Simulation summary

- (111) superlattice composed of the perovskites SrTiO₃ and BaTiO₃, 1 and 1 cation planes in turn, stress-free, space group R3m, pseudocubic axes a ≤ b ≤ c, single domain at 0 K and fixed strain: r2SCAN+rVV10 with PBEsol's Born charges and ε∞ (remark: this method missed its lab check; the cell is polar, so this may be a frozen ferroelectric's response; omits the quantum motion that keeps real SrTiO3 non-polar) permittivity between fields of ±1 MV/cm (normal to the layers) 65.5, polarization induced by 1 MV/cm (normal to the layers, in the stiffer sense) 4.59 μC/cm², energy density stored at 1 MV/cm (normal to the layers, in the stiffer sense) 2.19 J/cm³, polarization induced by 1 MV/cm (normal to the layers, in the softer sense) 6.84 μC/cm², energy density stored at 1 MV/cm (normal to the layers, in the softer sense) 3.76 J/cm³
- perovskite-structured CaTiO₃, (110) film at +2% biaxial strain, space group Pna21, pseudocubic axes a ≤ b, single domain at 0 K and fixed strain: DFT (PBEsol) (remark: the same calculation in r2SCAN+rVV10 missed its lab check; the cell is polar, so this may be a frozen ferroelectric's response; r2SCAN+rVV10 overestimates undoped CaTiO3's permittivity) permittivity between fields of ±1 MV/cm (normal to the film) 186, polarization induced by 1 MV/cm (normal to the film) 16.41 μC/cm², energy density stored at 1 MV/cm (normal to the film) 7.14 J/cm³
- TiO₂ in the rutile structure with Hf occupying 1 of the Ti sites in 8 formula units, (110) film at 0% biaxial strain, space group C2/m, the ideal rutile cell's axes a ≤ b, single domain at 0 K and fixed strain: DFT (PBEsol) (remark: the same calculation in r2SCAN+rVV10 missed its lab check; for one orientation of the dopants; undoped rutile TiO2 comes out much too soft) permittivity between fields of ±1 MV/cm (normal to the film) 155, polarization induced by 1 MV/cm (normal to the film) 13.67 μC/cm², energy density stored at 1 MV/cm (normal to the film) 5.76 J/cm³
- (Y, Ta) co-doped SrTiO₃ perovskite (1 Y and 1 Ta on Ti sites per 8 f.u.), lowest arrangement found, stress-free, space group P1, pseudocubic axes a ≤ b ≤ c, single domain at 0 K and fixed strain: r2SCAN+rVV10 with PBEsol's Born charges and ε∞ (remark: this method missed its lab check; seems to include a switch that may be irreversible; the cell is polar, so this may be a frozen ferroelectric's response; omits the quantum motion that keeps real SrTiO3 non-polar) permittivity between fields of ±1 MV/cm (along b) 218, polarization induced by 1 MV/cm (along b, in the stiffer sense) 5.42 μC/cm², energy density stored at 1 MV/cm (along b, in the stiffer sense) 2.48 J/cm³, polarization induced by 1 MV/cm (along b, in the softer sense) 33.00 μC/cm², energy density stored at 1 MV/cm (along b, in the softer sense) 2.73 J/cm³
- C-doped SrTiO₃ perovskite (1 C replacing Ti per 4 f.u.), stress-free, space group P1, pseudocubic axes a ≤ b ≤ c, single domain at 0 K and fixed strain: DFT (PBEsol) (remark: the same calculation in r2SCAN+rVV10 missed its lab check; the cell is polar, so this may be a frozen ferroelectric's response; omits the quantum motion that keeps real SrTiO3 non-polar) permittivity between fields of ±1 MV/cm (along c) 79.1, polarization induced by 1 MV/cm (along c, in the stiffer sense) 6.70 μC/cm², energy density stored at 1 MV/cm (along c, in the stiffer sense) 2.94 J/cm³, polarization induced by 1 MV/cm (along c, in the softer sense) 7.13 μC/cm², energy density stored at 1 MV/cm (along c, in the softer sense) 3.23 J/cm³
- O-deficient perovskite SrHfO₃ with 1 O-site vacancy and 2 O-site N per 8 f.u., lowest arrangement found, stress-free, space group P1, pseudocubic axes a ≤ b ≤ c, single domain at 0 K and fixed strain: DFT (PBEsol) (remark: not checked against measurements) permittivity between fields of ±1 MV/cm (along b) 30.9, polarization induced by 1 MV/cm (along b, in the stiffer sense) 2.65 μC/cm², energy density stored at 1 MV/cm (along b, in the stiffer sense) 1.32 J/cm³, polarization induced by 1 MV/cm (along b, in the softer sense) 2.66 μC/cm², energy density stored at 1 MV/cm (along b, in the softer sense) 1.33 J/cm³
- anatase TiO2 with 1 Er for Ti and 1 interstitial H in 8 formula units, lowest arrangement found, stress-free, space group P1, the ideal anatase cell's axes a ≤ b, single domain at 0 K and fixed strain: DFT (LDA) (remark: the same calculation in r2SCAN+rVV10 missed its lab check; functionals disagree on whether it's polar; the cell is polar, so this may be a frozen ferroelectric's response) permittivity between fields of ±1 MV/cm (along b) 46.0, polarization induced by 1 MV/cm (along b, in the stiffer sense) 3.92 μC/cm², energy density stored at 1 MV/cm (along b, in the stiffer sense) 1.93 J/cm³, polarization induced by 1 MV/cm (along b, in the softer sense) 4.04 μC/cm², energy density stored at 1 MV/cm (along b, in the softer sense) 2.00 J/cm³
- perovskite SrHfO3 with 2 interstitial H and 1 Sr vacancy in 8 formula units, lowest arrangement found, stress-free, space group Pm, pseudocubic axes a ≤ b ≤ c, single domain at 0 K and fixed strain: DFT (PBEsol) (remark: not checked against measurements) permittivity between fields of ±1 MV/cm (along a) 29.0, polarization induced by 1 MV/cm (along a, in the stiffer sense) 2.44 μC/cm², energy density stored at 1 MV/cm (along a, in the stiffer sense) 1.21 J/cm³, polarization induced by 1 MV/cm (along a, in the softer sense) 2.51 μC/cm², energy density stored at 1 MV/cm (along a, in the softer sense) 1.26 J/cm³
- Ca₃Zr₂O₇ in the Ruddlesden-Popper structure, stress-free, space group Cmc21, the ideal Ruddlesden-Popper cell's axes a ≤ b, single domain at 0 K and fixed strain: DFT (LDA) (remark: not checked against measurements) permittivity between fields of ±1 MV/cm (along b) 24.5, polarization induced by 1 MV/cm (along b, in the stiffer sense) 2.06 μC/cm², energy density stored at 1 MV/cm (along b, in the stiffer sense) 1.03 J/cm³, polarization induced by 1 MV/cm (along b, in the softer sense) 2.10 μC/cm², energy density stored at 1 MV/cm (along b, in the softer sense) 1.05 J/cm³
- rutile TiO₂, (111) film at -0.5% biaxial strain, space group C2/m, the ideal rutile cell's axes a ≤ b, single domain at 0 K and fixed strain: DFT (LDA) (remark: the same calculation in r2SCAN+rVV10 missed its lab check; undoped rutile TiO2 comes out much too soft) permittivity between fields of ±1 MV/cm (normal to the film) 216, polarization induced by 1 MV/cm (normal to the film) 19.06 μC/cm², energy density stored at 1 MV/cm (normal to the film) 8.54 J/cm³
- anatase-structured TiO₂, (001) film strained 50% of the way to the lattice of CaRuO3, space group I41/amd, the ideal anatase cell's axes a ≤ b, single domain at 0 K and fixed strain: DFT (LDA) (remark: the same calculation in r2SCAN+rVV10 missed its lab check) permittivity between fields of ±1 MV/cm (normal to the film) 27.3, polarization induced by 1 MV/cm (normal to the film) 2.33 μC/cm², energy density stored at 1 MV/cm (normal to the film) 1.16 J/cm³
- perovskite SrTiO3 with 3 Ba for Sr in 4 formula units, lowest arrangement found, (001) film clamped to the lattice of SrVO3, space group P4mm, pseudocubic axes a ≤ b, single domain at 0 K and fixed strain: DFT (PBEsol) (remark: the same calculation in r2SCAN+rVV10 missed its lab check; functionals give different forms of the perovskite cell; for one orientation of the dopants; the cell is polar, so this may be a frozen ferroelectric's response; omits the quantum motion that keeps real SrTiO3 non-polar) permittivity between fields of ±1 MV/cm (normal to the film) 19.4, polarization induced by 1 MV/cm (normal to the film, in the stiffer sense) 1.62 μC/cm², energy density stored at 1 MV/cm (normal to the film, in the stiffer sense) 0.82 J/cm³
- (001) superlattice composed of the perovskites SrTiO₃ and LaAlO₃, 1 and 1 cation planes in turn, stress-free, space group P4bm, pseudocubic axes a ≤ b, single domain at 0 K and fixed strain: r2SCAN+rVV10 with PBEsol's Born charges and ε∞ (remark: this method missed its lab check; omits the quantum motion that keeps real SrTiO3 non-polar) permittivity between fields of ±1 MV/cm (normal to the layers) 26.7, polarization induced by 1 MV/cm (normal to the layers, in the stiffer sense) 2.27 μC/cm², energy density stored at 1 MV/cm (normal to the layers, in the stiffer sense) 1.12 J/cm³, polarization induced by 1 MV/cm (normal to the layers, in the softer sense) 2.28 μC/cm², energy density stored at 1 MV/cm (normal to the layers, in the softer sense) 1.14 J/cm³
- Ca-substituted anatase TiO₂ with 1 Ca on the Ti sublattice and 1 vacancy on the O sublattice per 12 f.u., lowest arrangement found, stress-free, space group Cm, the ideal anatase cell's axes a ≤ b, single domain at 0 K and fixed strain: r2SCAN+rVV10 with PBEsol's Born charges and ε∞ (remark: this method missed its lab check) permittivity between fields of ±1 MV/cm (along b) 54.5, polarization induced by 1 MV/cm (along b) 4.74 μC/cm², energy density stored at 1 MV/cm (along b) 2.34 J/cm³
- anatase TiO2 with 1 Sr for Ti and 1 O vacancy in 12 formula units, lowest arrangement found, stress-free, space group P1, the ideal anatase cell's axes a ≤ b, single domain at 0 K and fixed strain: DFT (LDA) (remark: the same calculation in r2SCAN+rVV10 missed its lab check; the anatase cell is partly reconstructed) permittivity between fields of ±1 MV/cm (along b) 38.0, polarization induced by 1 MV/cm (along b, in the stiffer sense) 3.26 μC/cm², energy density stored at 1 MV/cm (along b, in the stiffer sense) 1.61 J/cm³, polarization induced by 1 MV/cm (along b, in the softer sense) 3.29 μC/cm², energy density stored at 1 MV/cm (along b, in the softer sense) 1.64 J/cm³
- rutile-type TiO₂ with 2 substitutional Ga on the Ti sublattice and 1 vacancy on the O sublattice per 8-formula-unit cell, lowest arrangement found, (101) film clamped to the lattice of MoO2, space group P1, the ideal rutile cell's axes, single domain at 0 K and fixed strain: r2SCAN+rVV10 with PBEsol's Born charges and ε∞ (remark: this method missed its lab check; for one orientation of the dopants; undoped rutile TiO2 comes out much too soft) permittivity between fields of ±1 MV/cm (normal to the film) 49.2, polarization induced by 1 MV/cm (normal to the film, in the stiffer sense) 4.25 μC/cm², energy density stored at 1 MV/cm (normal to the film, in the stiffer sense) 2.12 J/cm³
- anatase TiO₂ with 3 Ga_Ti + 1 Ga_i per 12 f.u., lowest arrangement found, stress-free, space group P1, the ideal anatase cell's axes a ≤ b, single domain at 0 K and fixed strain: DFT (PBEsol) (remark: the same calculation in r2SCAN+rVV10 missed its lab check) permittivity between fields of ±1 MV/cm (along a) 52.5, polarization induced by 1 MV/cm (along a, in the stiffer sense) 4.36 μC/cm², energy density stored at 1 MV/cm (along a, in the stiffer sense) 2.07 J/cm³, polarization induced by 1 MV/cm (along a, in the softer sense) 4.77 μC/cm², energy density stored at 1 MV/cm (along a, in the softer sense) 2.30 J/cm³
- Ba-substituted anatase TiO₂ with 1 Ba on the Ti sublattice and 1 vacancy on the O sublattice per 12 f.u., lowest arrangement found, stress-free, space group P1, the ideal anatase cell's axes a ≤ b, single domain at 0 K and fixed strain: DFT (PBEsol) (remark: the same calculation in r2SCAN+rVV10 missed its lab check; the anatase cell is partly reconstructed) permittivity between fields of ±1 MV/cm (along b) 45.9, polarization induced by 1 MV/cm (along b, in the stiffer sense) 3.82 μC/cm², energy density stored at 1 MV/cm (along b, in the stiffer sense) 1.88 J/cm³, polarization induced by 1 MV/cm (along b, in the softer sense) 4.13 μC/cm², energy density stored at 1 MV/cm (along b, in the softer sense) 2.09 J/cm³
- perovskite SrTiO3 with 1 Ba for Sr in 4 formula units, (111) film at -2% biaxial strain, space group Pm, pseudocubic axes a ≤ b ≤ c, single domain at 0 K and fixed strain: DFT (LDA) (remark: the same calculation in r2SCAN+rVV10 missed its lab check; functionals disagree on how polar it is; for one orientation of the dopants; the cell is polar, so this may be a frozen ferroelectric's response; omits the quantum motion that keeps real SrTiO3 non-polar) permittivity between fields of ±1 MV/cm (normal to the film) 249, polarization induced by 1 MV/cm (normal to the film, in the stiffer sense) 16.74 μC/cm², energy density stored at 1 MV/cm (normal to the film, in the stiffer sense) 6.59 J/cm³
- rutile-type TiO₂ with 1 substitutional Mg on the Ti sublattice and 1 vacancy on the O sublattice per 8-formula-unit cell, lowest arrangement found, (101) film clamped to the lattice of SnO2, space group P1, the ideal rutile cell's axes, single domain at 0 K and fixed strain: DFT (PBEsol) (remark: the same calculation in r2SCAN+rVV10 missed its lab check; for one orientation of the dopants; the cell is polar, so this may be a frozen ferroelectric's response; undoped rutile TiO2 comes out much too soft) permittivity between fields of ±1 MV/cm (normal to the film) 97.8, polarization induced by 1 MV/cm (normal to the film, in the stiffer sense) 7.57 μC/cm², energy density stored at 1 MV/cm (normal to the film, in the stiffer sense) 3.52 J/cm³
- Cd-doped SrTiO₃ perovskite (1 Cd replacing Sr per 4 f.u.), stress-free, space group P1, pseudocubic axes a ≤ b ≤ c, single domain at 0 K and fixed strain: DFT (PBEsol) (remark: the same calculation in r2SCAN+rVV10 missed its lab check; functionals disagree on how polar it is; the cell is polar, so this may be a frozen ferroelectric's response; omits the quantum motion that keeps real SrTiO3 non-polar) permittivity between fields of ±1 MV/cm (along a) 225, polarization induced by 1 MV/cm (along a, in the stiffer sense) 18.22 μC/cm², energy density stored at 1 MV/cm (along a, in the stiffer sense) 5.50 J/cm³, polarization induced by 1 MV/cm (along a, in the softer sense) 21.51 μC/cm², energy density stored at 1 MV/cm (along a, in the softer sense) 5.61 J/cm³
- Zr-doped SrTiO₃ perovskite (1 Zr replacing Ti per 4 f.u.), stress-free, space group P1, pseudocubic axes a ≤ b ≤ c, single domain at 0 K and fixed strain: DFT (LDA) (remark: the same calculation in r2SCAN+rVV10 missed its lab check; seems to include a switch that may be irreversible; the cell is polar, so this may be a frozen ferroelectric's response; omits the quantum motion that keeps real SrTiO3 non-polar) permittivity between fields of ±1 MV/cm (along b) 159, polarization induced by 1 MV/cm (along b, in the stiffer sense) 8.75 μC/cm², energy density stored at 1 MV/cm (along b, in the stiffer sense) 3.71 J/cm³, polarization induced by 1 MV/cm (along b, in the softer sense) 19.31 μC/cm², energy density stored at 1 MV/cm (along b, in the softer sense) 6.30 J/cm³
- (Mg, W) co-doped SrTiO₃ perovskite (1 Mg and 1 W on Ti sites per 4 f.u.), lowest arrangement found, stress-free, space group P-1, pseudocubic axes a ≤ b ≤ c, single domain at 0 K and fixed strain: DFT (PBEsol) (remark: the same calculation in r2SCAN+rVV10 missed its lab check; omits the quantum motion that keeps real SrTiO3 non-polar) permittivity between fields of ±1 MV/cm (along a) 120, polarization induced by 1 MV/cm (along a) 10.49 μC/cm², energy density stored at 1 MV/cm (along a) 3.82 J/cm³
- Zr-doped SrTiO₃ perovskite (1 Zr replacing Ti per 4 f.u.), (001) film clamped to the lattice of SrRuO3, space group P4, pseudocubic axes a ≤ b, single domain at 0 K and fixed strain: r2SCAN+rVV10 with PBEsol's Born charges and ε∞ (remark: this method missed its lab check; functionals give different space groups; for one orientation of the dopants; the cell is polar, so this may be a frozen ferroelectric's response; omits the quantum motion that keeps real SrTiO3 non-polar) permittivity between fields of ±1 MV/cm (normal to the film) 42.4, polarization induced by 1 MV/cm (normal to the film, in the stiffer sense) 3.46 μC/cm², energy density stored at 1 MV/cm (normal to the film, in the stiffer sense) 1.70 J/cm³